Computed values

crystal & symmetry & method & total magnetic moment per atom [Bohr magnetons per atom] \\
\hline
Ti$_4$Ag$_3$Au$_3$ & Cmmm & N12 & 0.04 \\